First-principles data

1. polar o-phase (Pca21) Hf0.5Zr0.5O2 (101) film with 12 layers of metal ions and vacuum on both sides, polar axis c, Hf and Zr in alternate planes, with 3 H2O taken up on each face and 1 × (H⁺ taken off on the positive face and H⁺ added on the negative face) per 37 Å² cell: r2SCAN+rVV10 (remark: not checked against measurements) effective coordination number (ECoN) of cation layer 1 from the positive polar face 6.0, effective coordination number (ECoN) of cation layer 2 from the positive polar face 7.0, effective coordination number (ECoN) of cation layer 3 from the positive polar face 6.8, effective coordination number (ECoN) of cation layer 4 from the positive polar face 6.8, effective coordination number (ECoN) of cation layer 5 from the positive polar face 6.8, effective coordination number (ECoN) of cation layer 6 from the positive polar face 6.8
2. a free-standing (110) film of 8 cation layers cut from cubic (fluorite, Fm-3m) CeO2, at -2% biaxial strain, bare: r2SCAN+rVV10 (remark: not checked against measurements) layer-resolved ECoN averaged over both slab faces, cation layer 1 from the surface 6.0, layer-resolved ECoN averaged over both slab faces, cation layer 2 from the surface 7.9, layer-resolved ECoN averaged over both slab faces, cation layer 3 from the surface 8.0, layer-resolved ECoN averaged over both slab faces, cation layer 4 from the surface 8.0
3. freestanding (101)-oriented tetragonal HfO2 (P42/nmc) thin film with a thickness of 5 cation layers, indexed on a 3.6 × 3.6 × 5.2 Å cell, with 6 H2O taken up on each face per 45 Å² cell: r2SCAN+rVV10 (remark: not checked against measurements) layer-resolved ECoN averaged over both slab faces, cation layer 1 from the surface 6.0, layer-resolved ECoN averaged over both slab faces, cation layer 2 from the surface 6.6, layer-resolved ECoN averaged over both slab faces, cation layer 3 from the surface 6.6
4. unsupported (100) nanosheet of 4 cation layers taken from the Pbcn polymorph of SnO2 (isostructural with α-PbO2), indexed on a 4.7 × 5.7 × 5.2 Å cell, bare: r2SCAN+rVV10 (remark: not checked against measurements) layer-resolved ECoN averaged over both slab faces, cation layer 1 from the surface 4.9, layer-resolved ECoN averaged over both slab faces, cation layer 2 from the surface 6.0
5. polar o-phase (Pca21) ZrO2 (101) film with 8 layers of metal ions and vacuum on both sides, polar axis c, 1×2 cell, with 3 × (OH⁻ added on the positive face and H⁺ added on the negative face) per 74 Å² cell: r2SCAN+rVV10 (remark: not checked against measurements) effective coordination number (ECoN) of cation layer 1 from the positive polar face 5.3, effective coordination number (ECoN) of cation layer 2 from the positive polar face 6.7, effective coordination number (ECoN) of cation layer 3 from the positive polar face 7.1, effective coordination number (ECoN) of cation layer 4 from the positive polar face 6.7, effective coordination number (ECoN) of cation layer 5 from the positive polar face 6.7, effective coordination number (ECoN) of cation layer 6 from the positive polar face 6.7
6. isolated MgO(210) slab of 16 cation planes built from the B1 (Fm-3m) phase, 2×1 cell, with 2 HF taken up on each face per 39 Å² cell: r2SCAN+rVV10 (remark: not checked against measurements) layer-resolved ECoN averaged over both slab faces, cation layer 1 from the surface 4.8, layer-resolved ECoN averaged over both slab faces, cation layer 2 from the surface 5.8, layer-resolved ECoN averaged over both slab faces, cation layer 3 from the surface 6.0, layer-resolved ECoN averaged over both slab faces, cation layer 4 from the surface 6.0, layer-resolved ECoN averaged over both slab faces, cation layer 5 from the surface 6.0, layer-resolved ECoN averaged over both slab faces, cation layer 6 from the surface 6.0
7. free-standing wz-ZnO(0001) (bulk space group P6_3mc, thickness of 6 cation layers), 2×2 cell, with 2 × (NH2⁻ added on the positive face and H⁺ added on the negative face) per 36 Å² cell: r2SCAN+rVV10 (remark: not checked against measurements) effective coordination number (ECoN) of cation layer 1 from the positive polar face 4.0, effective coordination number (ECoN) of cation layer 2 from the positive polar face 4.0, effective coordination number (ECoN) of cation layer 3 from the positive polar face 4.0, effective coordination number (ECoN) of cation layer 4 from the positive polar face 4.0, effective coordination number (ECoN) of cation layer 5 from the positive polar face 4.0, effective coordination number (ECoN) of cation layer 6 from the positive polar face 3.8
8. β-Ga2O3 film (C2/m phase, (-201) orientation, free-standing, 6 cation layers), indexed on a 12.2 × 3.0 × 5.8 Å cell, bare: r2SCAN+rVV10 (remark: not checked against measurements) layer-resolved ECoN averaged over both slab faces, cation layer 1 from the surface 4.6, layer-resolved ECoN averaged over both slab faces, cation layer 2 from the surface 4.7, layer-resolved ECoN averaged over both slab faces, cation layer 3 from the surface 4.9
9. free-standing TiO2(110) thin film (rutile, P42/mnm, 4 cation layers), 2×1 cell, with 2 H2O taken up on each face per 38 Å² cell: r2SCAN+rVV10 (remark: not checked against measurements) layer-resolved ECoN averaged over both slab faces, cation layer 1 from the surface 5.4, layer-resolved ECoN averaged over both slab faces, cation layer 2 from the surface 5.7
10. a free-standing (001) film of 6 cation layers cut from θ (C2/m) Al2O3, indexed on a 11.8 × 2.9 × 5.6 Å cell, 2×1 cell, with 3 H2O taken up on each face per 34 Å² cell: r2SCAN+rVV10 (remark: not checked against measurements; some molecules are loosely bound and turn easily; sensitive to the arrangement of H) cation layer 1 effective coordination number (layers numbered from the higher-vacuum-level side) 4.9, cation layer 2 effective coordination number (layers numbered from the higher-vacuum-level side) 4.9, cation layer 3 effective coordination number (layers numbered from the higher-vacuum-level side) 4.9, cation layer 4 effective coordination number (layers numbered from the higher-vacuum-level side) 4.9, cation layer 5 effective coordination number (layers numbered from the higher-vacuum-level side) 4.9, cation layer 6 effective coordination number (layers numbered from the higher-vacuum-level side) 4.9